Simulation summary

We ran LAK on AlB₄N₅ (I-4m2, #119) (+2% uniaxial strain along [110], other dimensions held) and found that its calculated bandgap is 4.3 eV.

We ran LAK on GaBNP (P3m1, #156) (-1.2% biaxial strain in the (0001) plane) and found that its electron effective mass is 0.24 m₀.

When TiCu₂Zn (Fm-3m, #225) is calculated with GGA-PBEsol, the volume is 13 Å^3/atom.

When Ti₄GeC₂S (P-6m2, #187) is calculated with PET-OMat-S (machine-learned potential) (remark: without LO-TO splitting), the highest Γ-point phonon frequency is 611 cm-1.

When K₂AgIrCl₆ (P-3m1, #164) (+1% uniaxial strain along [1-100], other dimensions held) is calculated with GGA-PBEsol, the strain energy is 0.207 meV atom⁻¹ and the tension-positive uniaxial stress is 0.238 GPa.

We ran MS-B86bl on Rb2NaAsBr2Cl4 (I4/mmm) and found that its electron effective mass is 0.60 m₀.

We ran HSE on TaCuAl₄ (P4/mmm, #123) (remark: doubtful: it includes the strain energy of another functional's geometry) and found that its formation enthalpy is 0.1 eV per atom.

We ran GAM on SnAs₂O₆F₂ (P-3m1, #164) (remark: doubtful) and found that its orientationally averaged effective hole mass (harmonic average) is 2.022 m₀.

When ordered BaHf₀.₅Ti₀.₅RhP₂ (C222, #21) is calculated with GGA-PBEsol (remark: without LO-TO splitting), the highest Γ-point phonon frequency is 370 cm-1.

When IrGa2 (Fm-3m) is calculated with r²SCAN, the resistivity ρ at 300 K is 14 μΩ cm.

We ran HSE on TiW₅Si₄ (P4/mmm, #123) and found that its volume is 14 Å^3/atom.

When La₂FeAlO₆ (I4/m, #87) is calculated with r²SCAN (remark: not the ground state; doubtful: two programs disagree under PBEsol), the net spin moment is 0.5 μB/atom.

We ran PBEsol+DMFT on Mn2CoIn (F-43m) (-1% biaxial strain in the (111) plane) (remark: not the ground state) and found that its calculated bandgap is 0.0 eV.

We ran WC on Ge4S5O3 (P1) and found that its calculated bandgap is 2.0 eV.

We ran MACE-MPA-0 (machine-learned potential) on GeZr₂C₃ (P3m1, #156) (remark: without LO-TO splitting) and found that its highest Γ-point phonon frequency is 598 cm-1.

When TaSi2C3 (P3m1) is calculated with MS1, the electronic density of states near the Fermi level (within about 0.2 eV) is 0.371 states/eV per atom.